{"compound": "monoclinic indium chromium oxide (In2Cr3O8)", "space_group": "C2/m, #12", "method": "HSE06 hybrid DFT", "calculated E_g^dir [eV]": 0.86}
{"compound": "orthorhombic ordered Cd0.2Zn0.8Se0.8S0.2", "space_group": "Imm2, #44", "method": "first-order quasi-harmonic phonons in HSE06 (with r2SCAN's k-mesh correction)", "quasi-harmonic atomic volume at room temperature (HSE06) [Å^3/atom]": 23.77, "fraction of the positive expansion contribution compensated by NTE modes (mode Grüneisen parameter γ_i < 0) at room temperature, calculated with HSE06 [%]": 21}
{"compound": "tetragonal potassium zinc tin selenide (K2ZnSnSe4)", "space_group": "I-42m, #121", "method": "r2SCAN meta-GGA", "heat of formation [eV atom⁻¹]": -1.00}
{"compound": "tetragonal Sc2RuPd intermetallic", "space_group": "P4/mmm, #123", "method": "r2SCAN meta-GGA", "net magnetization [μB/atom]": 0.00}
{"compound": "trigonal zinc manganese niobium oxide (Zn2Mn2Nb2O9)", "space_group": "P-3c1, #165", "method": "HSE06 hybrid DFT", "net magnetization [μB/atom]": 0.00}
{"compound": "rhombohedral Zn8In7BiP8S8", "space_group": "R3m, #160", "method": "B3LYP", "heat of formation [eV atom⁻¹]": -0.59}
{"compound": "CaPtZn", "space_group": "Imma", "method": "r2SCAN+rVV10", "volume per atom [Å^3/atom]": 18.2}
{"compound": "monoclinic InSbS4", "space_group": "P2/m, #10", "method": "HSE06 hybrid DFT", "calculated E_g^dir [eV]": 1.35, "calculated SOC-corrected band gap [eV]": 0.99}
{"compound": "monoclinic sodium erbium bromide (Na3ErBr6)", "space_group": "P2_1/c, #14", "method": "r2SCAN+rVV10", "bulk modulus B_0 [GPa]": 22}
{"compound": "Sc2CuGa8", "space_group": "P4/mmm", "method": "r2SCAN meta-GGA", "bulk modulus B_0 [GPa]": 85}
{"compound": "orthorhombic potassium pentachloronitrosylruthenate", "space_group": "Pnma, #62", "method": "HSE06 hybrid DFT", "calculated E_g^dir [eV]": 3.32}
{"compound": "orthorhombic PbCrO(BO3)", "space_group": "Pnma, #62", "method": "r2SCAN+rVV10", "heat of formation [eV atom⁻¹]": -2.25}
{"compound": "orthorhombic HoClF2", "space_group": "Pnma, #62", "method": "HSE06 hybrid DFT", "remark": "4f levels left out", "calculated energy band gap [eV]": 6.84}
{"compound": "monoclinic lithium cobalt niobium oxide (Li24CoNb7O32)", "space_group": "Cm, #8", "method": "HSEsol", "volumetric mass density [g cm⁻³]": 4.05, "energy above the convex hull of competing phases [meV atom⁻¹]": 27}
{"compound": "monoclinic Ag2HgSnTe2Se2(100) surface", "space_group": "C2, #5", "method": "HSE06, as a correction to r2SCAN+rVV10", "HSE06 ionization potential of the most stable surface [eV]": 5.20, "HSE06 electron affinity [eV]": 4.68}
{"compound": "tetragonal Ga2SiTe", "space_group": "I-42d, #122", "method": "r2SCAN meta-GGA", "volumetric mass density [g cm⁻³]": 4.75, "energy above the convex hull of competing phases [meV atom⁻¹]": 24, "E_coh per atom [eV atom⁻¹]": 3.35}